Computed values

| crystal | space group | method | formation energy [eV per atom] |
|---|---|---|---|
| KHg2F5 | #71 | vdW-DF-cx | -2.0 |